DFT results

La3Bi2Te3 (P4/nmm), spin-orbit: if heavy by Ziman's formula (on r2SCAN's electron-phonon coupling, with PBEsol's spin-orbit correction) => d ln ρ_e-ph/dT at T = 300 K (r2SCAN, SOC-corrected where applicable) 0.342 % per K
α-GeS by r2SCAN+D4 => G 25 GPa, Young's modulus 58 GPa
Mg2CoH6 (Fm-3m) by DFT (r2SCAN) => minimum plasma energy ħω_p over all directions 3.39 eV, intraband plasma frequency maximised over crystal directions 3.39 eV, Drude plasma frequency for E ∥ a 3.39 eV, ħω_p,b 3.39 eV, plasma frequency ω_p along c 3.39 eV, rms group velocity of electrons at the Fermi energy 5.20 10⁵ m/s
CdAs2 (P21/c) by r2SCAN+rVV10 => ρ 5.37 g/cm^3, signed distance to the hull of all other phases (positive above) 24 meV atom⁻¹, cohesive energy 2.59 eV per atom; vs measured: CdAs2 (I4122): density 5.86 g/cm³ (293 K)
Zn3Ga3N5 (P2/m) by hybrid DFT (HSE06) => E_f -0.2 eV per atom
NaSrP (P-62m) by r2SCAN+rVV10 => theoretical minimum direct energy gap 1.76 eV
TaIrSi (Pnma) by a learned potential, quasi-harmonic to first order, on a structure that the potential relaxed and DFT didn't => direction-averaged linear CTE at 300 K (MLIP) 6.0 ppm/°C, average linear CTE (300–1000 K, MLIP) 6.5 ppm/°C, average Grüneisen parameter at 300 K from a machine-learning potential 1.92, constant-volume temperature derivative of pressure at 300 K from a machine-learned force field 4.84 MPa/K, a-axis CTE at 300 K (MLIP) 3.5 ppm/°C, α_b (300 K, MLIP) 8.1 ppm/°C
Mg4NiGe (P4/nbm) by DFT (PBEsol) => G 34 GPa, Young's modulus 87 GPa